First-principles data

## In₆P₄SbAs [Pm]
DFT (PBEsol) results
cell volume per atom: 27.3 Å3/atom

## Sn₇Si₅ [P3m1], at a pressure of 1 GPa
DFT (PBE) results
cell volume per atom: 29.1 Å3/atom

## FeNi₃B₂ [Fmm2], uniaxial strain ∥ [010]: +1%
PET-OMat-S (machine-learned potential) results
remark: not the ground state
cell volume per atom: 8.8 Å3/atom

## ZnSc₂O₄ [Fd-3m]
rigid-ion Morse (force field) results
cell volume per atom: 11.8 Å3/atom

## In₆As₃SbP₂ [P31m], uniaxial strain ∥ [0001]: -3%
GFN1-xTB (tight binding) results
cell volume per atom: 28.0 Å3/atom

## SrPbRu₂O₆ [Pmma], Pmma chemical order, 67% hetero-pairs
DFT (PBE) results
cell volume per atom: 12.5 Å3/atom

## NaBiSe₂ [Fd-3m]
DFT (PBE) results
cell volume per atom: 27.5 Å3/atom

## FeCoGeSi [P2₁], biaxially strained by +0.5% in the (001) plane
PET-OMat-S (machine-learned potential) results
cell volume per atom: 11.8 Å3/atom